Relaxed structures from a DFT study of Ti on Ga's site at the As core of the 30° Shockley partial in GaAs (F-43m)

They can include metastable forms and reference structures, such as a clean host or a free molecule. Learned potentials proposed many of the starting structures, and made any amorphous part.

The defect in the dipole's cell (As288Ga287Ti, charge -1), relaxed in r2SCAN:
576
Lattice="21.4436 -19.6645 0.9696 20.3312 19.6645 -0.8532 0 0 16.0337" pbc="T T T"
As 12.497 9.403 -0.359
Ga 28.732 10.21 -0.307
As 17.203 6.13 -0.189
As 24.158 6.116 -0.161
Ga 19.523 6.938 -0.157
Ga 26.464 6.931 -0.216
As 19.495 9.392 -0.168
As 26.433 9.379 -0.221
Ga 14.831 10.212 -0.235
Ga 21.812 10.205 -0.162
As 14.853 12.673 -0.208
Ga 24.127 13.478 -0.151
As 21.814 12.66 -0.124
Ga 17.184 13.483 -0.135
As 24.155 15.932 -0.065
As 17.239 15.939 -0.048
Ga 19.567 16.769 -0.02
Ga 12.992 -2.929 0.222
Ga 26.858 -2.863 0.23
As 29.296 -6.942 0.405
Ga 10.74 -6.324 0.409
As 10.765 -3.922 0.374
As 31.642 -3.586 0.391
Ga 31.624 -6.069 0.495
As 8.403 -7.028 0.569
Ga 6.127 -2.888 0.734
Ga 33.999 -2.806 0.858
As 6.324 -0.449 1.139
As 41.19 -0.431 1.11
Ga 4.034 0.376 1.068
Ga 38.913 0.415 1.164
As 34.163 -0.364 1.277
As 4.241 2.842 1.253
Ga 6.604 3.606 1.371
As 6.663 6.084 1.438
Ga 34.491 3.752 1.501
As 34.528 6.194 1.525
Ga 8.996 6.914 1.576
Ga 11.33 10.249 1.619
As 9.637 -0.664 1.732
As 11.434 2.785 1.703
As 32.192 2.995 1.668
As 13.696 6.123 1.722
Ga 29.913 6.992 1.66
As 29.898 9.427 1.677
Ga 13.748 3.663 1.795
Ga 27.682 3.674 1.842
As 27.627 6.129 1.781
Ga 16.022 6.94 1.802
Ga 22.999 6.93 1.844
As 16.002 9.397 1.782
As 22.966 9.38 1.836
Ga 18.327 10.206 1.834
Ga 25.276 10.192 1.793
As 25.271 12.637 1.828
As 30.041 -0.411 1.946
As 18.446 2.854 1.897
As 25.385 2.85 1.902
Ga 20.754 3.667 1.909
As 20.688 6.119 1.854
As 18.334 12.662 1.871
Ga 20.653 13.476 1.888
As 16.324 -0.422 2.046
As 23.218 -0.426 2.037
Ga 11.82 0.353 1.995
Ga 18.605 0.404 2.031
Ga 25.518 0.397 2.001
As 20.686 15.931 1.973
Ga 22.998 16.758 1.954
As 18.732 -16.787 2.215
Ga 21.05 -15.962 2.196
Ga 21.102 -6.143 2.247
As 14.137 -3.72 2.235
As 21.042 -3.69 2.172
Ga 16.423 -2.876 2.169
Ga 23.355 -2.878 2.182
As 21.113 -13.506 2.262
Ga 16.502 -12.668 2.305
Ga 23.439 -12.699 2.289
As 16.503 -10.218 2.317
As 23.457 -10.24 2.301
Ga 18.814 -9.407 2.282
As 18.789 -6.955 2.253
As 25.773 -6.977 2.315
Ga 14.17 -6.169 2.303
As 28.05 -3.685 2.28
Ga 9.603 -3.059 2.331
Ga 30.37 -2.824 2.316
Ga 11.89 -9.467 2.425
Ga 25.786 -9.439 2.364
As 11.886 -7.037 2.421
Ga 28.094 -6.142 2.381
Ga 32.168 0.654 2.371
As 30.454 -10.27 2.494
As 32.793 -6.938 2.534
Ga 7.253 -6.23 2.594
As 7.281 -3.804 2.65
Ga 35.134 -6.152 2.755
As 35.185 -3.694 2.842
Ga 37.54 -2.891 2.938
As 2.776 -0.444 2.99
Ga 0.511 0.419 3.035
As 37.781 -0.438 3.154
Ga 35.502 0.367 3.247
Ti 7.761 0.229 3.296
As 7.842 2.747 3.417
As 35.617 2.858 3.457
As 10.18 6.072 3.607
Ga 33.382 6.998 3.552
As 12.5 9.406 3.649
Ga 10.222 3.588 3.664
Ga 31.087 3.848 3.683
As 31.055 6.263 3.671
Ga 12.507 6.933 3.702
Ga 28.742 10.218 3.705
As 14.95 2.855 3.834
As 28.845 2.859 3.835
As 17.201 6.125 3.82
As 24.165 6.119 3.847
Ga 26.47 6.944 3.792
As 19.489 9.384 3.839
As 26.438 9.392 3.788
Ga 14.832 10.22 3.775
Ga 21.804 10.192 3.844
As 14.846 12.682 3.804
Ga 24.108 13.443 3.847
As 21.921 2.848 3.926
Ga 17.265 3.672 3.881
Ga 24.223 3.666 3.901
Ga 19.519 6.932 3.851
As 21.798 12.641 3.879
Ga 17.179 13.486 3.88
As 24.111 15.885 3.919
As 19.761 -0.419 4.05
As 26.628 -0.426 4.049
Ga 15.138 0.408 4.018
Ga 22.057 0.397 4.033
Ga 28.912 0.378 3.971
As 17.227 15.942 3.975
Ga 19.554 16.772 3.998
As 12.863 -0.445 4.062
As 22.195 -16.789 4.195
Ga 17.58 -15.963 4.235
Ga 24.543 -15.98 4.23
As 17.576 -3.689 4.187
As 24.532 -3.7 4.212
Ga 12.968 -2.897 4.221
Ga 19.877 -2.871 4.166
Ga 26.848 -2.871 4.248
As 17.643 -13.504 4.295
As 24.6 -13.522 4.299
Ga 19.955 -12.687 4.271
As 19.969 -10.23 4.287
Ga 15.35 -9.408 4.333
Ga 22.287 -9.418 4.295
As 15.327 -6.96 4.31
As 22.268 -6.963 4.264
Ga 24.59 -6.155 4.297
Ga 17.631 -6.14 4.257
Ga 26.948 -12.749 4.403
As 26.966 -10.27 4.383
As 13.049 -10.231 4.422
As 29.299 -6.944 4.411
Ga 10.708 -6.209 4.412
As 10.701 -3.769 4.369
As 31.657 -3.587 4.396
Ga 29.29 -9.421 4.472
Ga 31.628 -6.071 4.5
As 8.4 -7.006 4.586
Ga 6.075 -2.974 4.655
As 6.099 -0.556 4.781
Ga 34.037 -2.846 4.853
Ga 32.253 0.65 4.856
Ga 3.907 0.409 5.01
As 41.143 -0.428 5.146
Ga 38.86 0.412 5.211
As 34.374 -0.432 5.277
As 4.265 2.84 5.264
Ga 6.663 3.551 5.439
Ga 34.513 3.755 5.481
As 6.677 6.052 5.453
As 34.538 6.196 5.535
As 32.23 2.976 5.633
Ga 9.003 6.912 5.582
Ga 11.332 10.252 5.627
As 9.271 -0.487 5.653
As 11.431 2.809 5.726
As 13.699 6.128 5.732
Ga 29.909 7.009 5.702
As 29.896 9.445 5.703
Ga 13.747 3.665 5.806
Ga 27.675 3.683 5.821
As 27.624 6.139 5.791
Ga 16.024 6.942 5.809
As 16.006 9.399 5.788
As 22.968 9.385 5.844
Ga 18.331 10.206 5.842
Ga 25.279 10.201 5.803
As 25.267 12.649 5.835
As 30.241 -0.354 5.94
As 18.442 2.856 5.908
As 25.38 2.852 5.912
Ga 20.752 3.667 5.92
As 20.689 6.12 5.863
Ga 23.001 6.933 5.852
As 18.341 12.661 5.878
Ga 20.66 13.478 5.895
As 16.288 -0.415 6.043
Ga 11.553 0.344 5.97
Ga 18.582 0.405 6.033
Ga 25.483 0.398 6.039
As 20.702 15.933 5.978
Ga 23.017 16.76 5.958
As 23.194 -0.428 6.064
As 18.719 -16.789 6.226
Ga 21.039 -15.961 6.204
As 14.11 -3.694 6.241
As 21.039 -3.691 6.188
Ga 16.402 -2.867 6.176
Ga 23.351 -2.879 6.195
As 21.109 -13.505 6.27
Ga 16.508 -12.664 6.313
Ga 23.433 -12.69 6.293
As 16.507 -10.215 6.332
As 23.458 -10.232 6.304
Ga 18.815 -9.405 6.294
As 18.789 -6.953 6.268
As 25.782 -6.963 6.316
Ga 14.158 -6.144 6.311
Ga 21.101 -6.144 6.26
As 28.076 -3.666 6.284
Ga 9.476 -2.862 6.303
Ga 30.401 -2.787 6.315
Ga 11.878 -9.423 6.431
Ga 25.788 -9.425 6.359
As 11.861 -6.982 6.413
Ga 28.107 -6.128 6.385
As 30.456 -10.271 6.499
As 32.79 -6.935 6.545
Ga 7.234 -6.174 6.601
As 7.215 -3.731 6.655
Ga 35.13 -6.148 6.775
As 35.172 -3.689 6.878
Ga 37.523 -2.879 6.961
As 2.8 -0.44 6.995
Ga 0.538 0.418 7.035
As 37.702 -0.419 7.212
Ga 35.409 0.444 7.335
As 7.907 2.797 7.497
As 35.603 2.902 7.477
As 10.201 6.119 7.622
Ga 33.376 7 7.557
Ga 8.199 0.325 7.707
Ga 10.224 3.655 7.67
Ga 31.089 3.73 7.67
As 31.075 6.183 7.669
Ga 12.521 6.96 7.71
As 12.511 9.426 7.659
Ga 28.73 10.253 7.709
As 14.941 2.86 7.845
As 28.818 2.884 7.832
As 17.201 6.13 7.829
Ga 26.466 6.944 7.803
As 19.495 9.392 7.849
As 26.436 9.397 7.797
Ga 14.843 10.226 7.782
As 14.861 12.684 7.811
Ga 29 0.439 7.905
As 21.919 2.848 7.937
Ga 17.257 3.674 7.891
Ga 24.223 3.67 7.911
As 24.16 6.123 7.858
Ga 19.52 6.937 7.86
Ga 21.812 10.206 7.853
As 21.812 12.66 7.89
Ga 17.191 13.49 7.885
Ga 24.124 13.479 7.856
As 24.146 15.931 7.936
As 12.779 -0.418 8.024
As 26.701 -0.414 8.024
Ga 15.074 0.407 8.003
As 17.248 15.944 7.974
Ga 19.578 16.774 8.005
As 19.724 -0.419 8.063
Ga 22.026 0.395 8.051
As 22.196 -16.788 8.194
Ga 17.583 -15.959 8.249
Ga 24.535 -15.963 8.224
As 17.555 -3.683 8.196
As 24.544 -3.694 8.217
Ga 12.921 -2.863 8.223
Ga 19.861 -2.871 8.175
Ga 26.862 -2.863 8.247
As 17.645 -13.502 8.305
As 24.599 -13.507 8.295
Ga 19.958 -12.686 8.281
As 19.975 -10.229 8.295
Ga 15.341 -9.403 8.341
Ga 22.293 -9.417 8.303
As 15.311 -6.952 8.318
As 22.276 -6.961 8.271
Ga 17.618 -6.136 8.267
Ga 24.598 -6.15 8.301
As 10.635 -3.695 8.323
Ga 26.941 -12.715 8.382
As 13.033 -10.214 8.426
As 26.963 -10.247 8.376
As 29.299 -6.942 8.419
Ga 10.684 -6.142 8.402
As 31.645 -3.587 8.408
Ga 29.293 -9.417 8.476
Ga 31.626 -6.069 8.511
As 8.387 -6.972 8.584
Ga 6.108 -2.878 8.72
Ga 34.001 -2.808 8.878
As 6.21 -0.426 8.956
Ga 3.968 0.448 8.982
As 41.199 -0.428 9.153
Ga 38.92 0.412 9.196
As 34.169 -0.366 9.301
As 4.261 2.891 9.254
Ga 6.637 3.687 9.393
As 6.659 6.145 9.438
Ga 34.494 3.748 9.518
As 34.533 6.19 9.54
Ga 9.004 6.935 9.592
Ga 11.337 10.259 9.638
As 11.445 2.843 9.729
As 32.195 2.993 9.684
As 13.704 6.144 9.743
Ga 29.914 7.009 9.674
As 29.893 9.451 9.689
Ga 13.754 3.687 9.822
As 27.629 6.138 9.797
Ga 16.029 6.951 9.821
As 16.011 9.408 9.8
Ga 25.278 10.208 9.811
As 25.269 12.658 9.844
As 9.406 -0.443 9.873
As 18.432 2.855 9.916
As 25.388 2.854 9.918
Ga 20.746 3.665 9.928
Ga 27.684 3.681 9.858
As 20.686 6.119 9.872
Ga 22.998 6.935 9.862
As 22.968 9.388 9.853
Ga 18.335 10.216 9.852
As 18.348 12.672 9.89
Ga 20.669 13.49 9.907
As 30.045 -0.411 9.962
Ga 11.652 0.406 10.038
Ga 18.533 0.402 10.043
Ga 25.522 0.4 10.016
As 20.718 15.945 9.995
Ga 23.038 16.781 9.972
As 16.219 -0.41 10.054
As 23.222 -0.427 10.051
As 18.733 -16.789 10.231
Ga 21.049 -15.962 10.21
As 14.073 -3.679 10.242
As 21.044 -3.691 10.188
Ga 16.373 -2.86 10.183
Ga 23.357 -2.879 10.198
As 21.115 -13.506 10.277
Ga 16.506 -12.669 10.322
Ga 23.438 -12.692 10.301
As 16.508 -10.219 10.332
As 23.458 -10.235 10.313
Ga 18.818 -9.408 10.299
As 18.792 -6.955 10.268
As 25.774 -6.968 10.325
Ga 14.138 -6.13 10.317
Ga 21.105 -6.145 10.263
As 28.054 -3.684 10.295
Ga 9.487 -2.858 10.334
Ga 30.373 -2.823 10.333
Ga 11.864 -9.385 10.433
Ga 25.785 -9.427 10.366
As 11.828 -6.928 10.42
Ga 28.098 -6.141 10.395
Ga 32.172 0.653 10.389
As 30.46 -10.253 10.512
As 32.798 -6.93 10.553
Ga 7.238 -6.18 10.617
As 7.236 -3.74 10.676
Ga 35.139 -6.147 10.775
As 35.192 -3.69 10.862
Ga 37.549 -2.89 10.96
As 2.872 -0.418 11.003
Ga 7.431 0.398 11.024
Ga 0.579 0.414 11.065
As 37.791 -0.438 11.185
Ga 35.509 0.366 11.272
As 7.779 2.831 11.408
As 35.622 2.856 11.473
As 10.171 6.074 11.631
Ga 33.38 7.008 11.552
Ga 10.163 3.585 11.659
Ga 31.089 3.85 11.695
As 31.056 6.265 11.679
Ga 12.499 6.933 11.721
As 12.501 9.409 11.669
Ga 28.741 10.233 11.719
As 28.847 2.861 11.849
As 17.199 6.126 11.84
Ga 26.47 6.95 11.807
As 26.438 9.401 11.804
Ga 14.833 10.222 11.792
As 14.853 12.685 11.822
As 21.92 2.848 11.94
As 14.936 2.856 11.858
Ga 17.257 3.67 11.905
Ga 24.223 3.667 11.916
As 24.165 6.122 11.863
Ga 19.519 6.936 11.87
As 19.496 9.392 11.857
Ga 21.813 10.208 11.863
As 21.819 12.663 11.899
Ga 17.186 13.49 11.898
Ga 24.132 13.484 11.869
As 19.75 -0.421 12.038
Ga 22.049 0.395 12.036
Ga 28.915 0.379 11.986
As 17.243 15.947 11.994
As 24.171 15.94 11.951
Ga 19.576 16.776 12.017
As 12.724 -0.426 12.13
As 26.631 -0.427 12.062
Ga 15.043 0.404 12.056
As 22.201 -16.787 12.204
Ga 24.535 -15.961 12.23
As 17.562 -3.687 12.184
As 24.535 -3.703 12.227
Ga 19.867 -2.872 12.173
Ga 17.585 -15.966 12.252
As 17.648 -13.507 12.311
As 24.6 -13.504 12.309
Ga 19.961 -12.689 12.288
As 19.974 -10.232 12.302
Ga 15.349 -9.403 12.338
Ga 22.292 -9.42 12.313
As 15.319 -6.955 12.305
As 22.272 -6.965 12.28
Ga 24.593 -6.157 12.313
Ga 17.625 -6.138 12.264
Ga 12.918 -2.873 12.253
Ga 26.851 -2.872 12.263
Ga 26.933 -12.691 12.396
As 13.043 -10.216 12.404
As 26.96 -10.229 12.391
As 29.302 -6.935 12.429
Ga 10.665 -6.107 12.44
As 10.606 -3.631 12.405
As 31.659 -3.583 12.413
Ga 29.294 -9.409 12.489
Ga 31.631 -6.066 12.518
As 8.387 -6.985 12.601
Ga 6.155 -2.909 12.747
Ga 34.038 -2.844 12.87
Ga 32.252 0.653 12.872
As 6.339 -0.456 13.021
Ga 4.052 0.41 13.028
As 41.192 -0.425 13.172
Ga 38.894 0.412 13.232
As 34.371 -0.43 13.294
As 4.249 2.869 13.265
Ga 6.598 3.681 13.382
As 6.654 6.139 13.443
Ga 34.513 3.758 13.491
As 34.538 6.199 13.536
As 32.231 2.978 13.647
Ga 8.997 6.926 13.599
Ga 11.332 10.256 13.646
As 11.389 2.786 13.744
Ga 29.909 7.002 13.711
As 29.896 9.436 13.708
Ga 13.725 3.647 13.828
Ga 27.674 3.68 13.835
As 13.684 6.112 13.752
As 27.623 6.135 13.804
Ga 16.014 6.934 13.827
As 16.003 9.394 13.806
Ga 25.276 10.197 13.822
As 18.446 2.854 13.923
As 25.38 2.85 13.926
Ga 20.755 3.667 13.935
As 20.689 6.119 13.879
Ga 23 6.932 13.868
As 22.966 9.384 13.861
Ga 18.33 10.206 13.859
As 25.262 12.645 13.86
As 18.347 12.663 13.895
Ga 20.668 13.484 13.914
As 16.31 -0.423 14.024
As 30.24 -0.352 13.958
Ga 18.598 0.403 14.026
Ga 25.482 0.396 14.049
As 20.722 15.94 13.999
Ga 23.043 16.776 13.984
As 23.193 -0.431 14.068
As 18.728 -16.788 14.243
Ga 21.05 -15.965 14.221
As 14.115 -3.712 14.232
As 21.038 -3.693 14.194
Ga 16.405 -2.875 14.182
Ga 23.35 -2.882 14.207
Ga 11.624 0.366 14.212
As 21.114 -13.508 14.289
Ga 16.51 -12.665 14.324
Ga 23.439 -12.692 14.314
As 16.507 -10.216 14.337
As 23.46 -10.234 14.326
Ga 18.817 -9.407 14.306
As 18.789 -6.955 14.274
As 25.782 -6.962 14.339
Ga 14.161 -6.161 14.316
Ga 21.101 -6.146 14.272
As 28.076 -3.664 14.302
Ga 30.4 -2.785 14.332
Ga 11.88 -9.44 14.418
Ga 25.788 -9.424 14.386
As 11.865 -7.002 14.384
Ga 28.107 -6.126 14.404
As 30.457 -10.261 14.52
As 32.792 -6.933 14.563
Ga 7.234 -6.212 14.638
Ga 9.527 -3.008 14.552
As 7.229 -3.776 14.727
Ga 35.131 -6.147 14.792
As 35.173 -3.688 14.893
Ga 37.523 -2.877 14.973
As 2.903 -0.429 15.027
Ga 0.609 0.41 15.063
Ga 7.35 0.392 15.127
As 9.542 -0.635 15.225
As 37.702 -0.417 15.217
Ga 35.408 0.45 15.347
As 7.772 2.824 15.391
As 35.602 2.909 15.491
As 10.165 6.07 15.638
Ga 33.378 6.988 15.562
Ga 10.162 3.584 15.681
Ga 31.087 3.727 15.684
As 31.074 6.178 15.681
Ga 12.494 6.928 15.729
As 28.815 2.882 15.848
Ga 28.996 0.437 15.921
As 14.955 2.85 15.86
Ga 17.267 3.678 15.907
Ga 24.224 3.665 15.926
As 26.695 -0.415 16.04
Ga 15.231 0.409 16.036
As 21.922 2.845 15.951
As 12.993 -0.469 16.079
As 19.742 -0.422 16.062
Ga 22.038 0.392 16.058
As 22.202 -16.791 16.216
Ga 24.537 -15.977 16.248
As 17.568 -3.692 16.199
As 24.54 -3.695 16.235
Ga 19.87 -2.874 16.184
Ga 17.586 -15.957 16.265
As 17.643 -13.499 16.321
As 24.601 -13.519 16.321
Ga 19.958 -12.686 16.297
As 19.973 -10.229 16.311
Ga 22.292 -9.418 16.323
As 15.32 -6.967 16.321
As 22.273 -6.962 16.288
Ga 24.596 -6.153 16.323
Ga 17.624 -6.144 16.276
Ga 26.939 -12.723 16.418
As 26.962 -10.253 16.408
As 13.037 -10.232 16.421
Ga 15.344 -9.416 16.35
Ga 29.29 -9.418 16.498
